First-principles data

Calculations on tetragonal Cu2Co2PtNi intermetallic [P4/mmm] with WC yield an electronic density of states near the Fermi level (within about 0.4 eV) of 1.149 states/eV per atom, a spin polarization ratio near the Fermi energy of -57.45 % and a maximum local spin moment of 1.744 Bohr magnetons.
With r²SCAN, we obtain for MoFe4 [Fmmm] (remark: doubtful) an electronic density of states near the Fermi level (within about 0.4 eV) of 0.728 states/eV per atom, a spin polarization ratio near the Fermi energy of -8.79 % and a maximum local spin moment of 2.760 Bohr magnetons.
With MS0, we obtain for tetragonal Ta2Mn intermetallic [I4/mcm] an electronic density of states near the Fermi level (within about 0.4 eV) of 0.957 states/eV per atom, a spin polarization ratio near the Fermi energy of -6.15 % and a maximum local spin moment of 1.482 Bohr magnetons.
With SCAN, we obtain for GeSi5C5Sn [P3m1] (+1.6% biaxial strain in the (0001) plane, other dimensions held) an electronic density of states near the Fermi level (within about 0.4 eV) of 0.097 states/eV per atom.
With GGA-PBEsol, we obtain for rhombohedral lithium cerium sulfide (LiCeS2) [R-3m] an electronic density of states near the Fermi level (within about 0.4 eV) of 1.620 states/eV per atom, a spin polarization ratio near the Fermi energy of 80.67 %, a maximum phonon frequency at Γ (simulation cell) of 262.6 1/cm and a maximum local spin moment of 0.852 Bohr magnetons.
Calculations on La3Y3Al2C2 [Fmmm] with LAK yield an electronic density of states near the Fermi level (within about 0.4 eV) of 0.431 states/eV per atom.
Calculations on hexagonal barium silicide [P63/mmc] (lattice parameters set to SrSi2 values) with DFT-LDA yield an electronic density of states near the Fermi level (within about 0.4 eV) of 0.383 states/eV per atom.
Calculations on Pt3RhCu2Al6 [I4mm] (-1% biaxial strain in the (001) plane) with r²SCAN yield an electronic density of states near the Fermi level (within about 0.4 eV) of 0.327 states/eV per atom, a total energy per atom referenced to zero strain of 1.580 meV/atom and a ⟨σ_∥⟩ (tension positive) of -1.736 GPa.
With r2SCAN+SOC, we obtain for tetragonal La6InAgZn4 intermetallic [I4/mmm] an electronic density of states near the Fermi level (within about 0.4 eV) of 0.909 states/eV per atom.
Calculations on tetragonal MgZrRh intermetallic [P4/nmm] with HSE yield an electronic density of states near the Fermi level (within about 0.4 eV) of 0.439 states/eV per atom.
With HSE, we obtain for triclinic MnCoPtNi intermetallic [P-1] an electronic density of states near the Fermi level (within about 0.4 eV) of 0.286 states/eV per atom, a spin polarization ratio near the Fermi energy of -34.12 % and a maximum local spin moment of 4.222 Bohr magnetons.
Calculations on triclinic Ga6N2P2BiSb [P1] with r²SCAN yield an electronic density of states near the Fermi level (within about 0.4 eV) of 0.129 states/eV per atom, a maximum phonon frequency at Γ (simulation cell) of 578.1 1/cm and a ΔH_mix relative to Ga3NPSb (Cm) and Ga3NPBi (Cm) of 2.685 meV/atom.
With GGA-PBEsol, we obtain for Ga3AsBi2 [Cmc21] an electronic density of states near the Fermi level (within about 0.4 eV) of 0.107 states/eV per atom, a G_VRH of 26.15 GPa, a polycrystalline Young's modulus (Hill) of 66.54 GPa, a ν_VRH of 0.272, a longitudinal wave speed c_L in a polycrystal of 3.492 km/s and an aggregate shear-wave velocity V_S of 1.954 km/s.
Calculations on monoclinic Pd2GaAl2 intermetallic [C2/m] with HSE yield an electronic density of states near the Fermi level (within about 0.4 eV) of 0.204 states/eV per atom.
With GGA-PBEsol, we obtain for TiAl3 [P63/mmc] an electronic density of states near the Fermi level (within about 0.4 eV) of 0.587 states/eV per atom and a maximum phonon frequency at Γ (simulation cell) of 356.9 1/cm.
With PBEsol+SOC, we obtain for tetragonal gadolinium manganese iron silicide (GdMnFeSi2) [I-4m2] an electronic density of states near the Fermi level (within about 0.4 eV) of 0.710 states/eV per atom, a maximum local spin moment of 6.747 Bohr magnetons and a largest absolute orbital contribution to an atom's magnetic moment of 0.037 Bohr magnetons.